an N dangling bond (backed by three Ga) with added H near the interface of HfO2 on GaN(0001), 1.3 Å into the GaN from interface 2, the N face, (000-1), of GaN against HfO2
functional: HSE06 hybrid DFT
remark: one site in one model; a lower structure may be missing; not checked against measurements
binding energy (positive if bound) relative to interstitial H 5.1 Å into the GaN (Fermi level at the VBM of GaN): 1.06 eV
binding energy (positive if bound) relative to interstitial H 5.1 Å into the GaN (Fermi level at mid-gap of GaN): 2.20 eV
binding energy (positive if bound) relative to interstitial H 5.1 Å into the GaN (Fermi level at the CBM of GaN): 1.86 eV